low (α) cristobalite SiO2(101) with 4.9 Si-H per nm², O atom (in C2H5O2; bonded to H and C; donating an H bond to O) of reacted acetic acid (turned into C2H5O2 (with H from the slab, on Si)), adsorbed at an areal density of 0.61/nm² by PBEsol ΔSCF on r²SCAN+rVV10 geometries (remark: its lab check passed, but had no case like this; other products may be lower) -> O 1s binding energy (referenced to the vacuum level of the adsorbate-free surface, calibrated to one measured line) 538.36 eV, XPS chemical shift of O 1s from the substrate component 0.65 eV
clean α-Al2O3(0001) surface, surface O atom (bonded to 3 Al, and to Al of the adsorbate; 0.1 Å below the adsorbate-free surface's top heavy atom; one of 3 alike) beside intact adsorbed Al(NMe2)3, adsorbed at an areal density of 0.73/nm² by r²SCAN ΔSCF on r²SCAN+rVV10 geometries (remark: its lab check passed, but had no case like this; partly dissociated, with a bond stretched by over 18%) -> O 1s binding energy (referenced to the vacuum level of the adsorbate-free surface, calibrated to one measured line) 536.08 eV, XPS chemical shift of O 1s from the substrate component 0.74 eV, O 1s initial-state shift vs. the substrate line 0.53 eV, final-state contribution to the O 1s core-level shift relative to the substrate peak 0.21 eV
surface-fluorinated (-111)-oriented monoclinic HfO2 (fluorine areal density 18.3 nm⁻²), O atom (bonded to C, and to Hf of the surface) of intact adsorbed CF3COOH, adsorbed at an areal density of 0.76/nm² by PBEsol ΔSCF on r²SCAN+rVV10 geometries (remark: its lab check passed, but had no case like this; the surface is metastable, as it has a lower form; a bond of the surface opens) -> O 1s binding energy (referenced to the vacuum level of the adsorbate-free surface, calibrated to one measured line) 539.81 eV, XPS chemical shift of O 1s from the substrate component 1.98 eV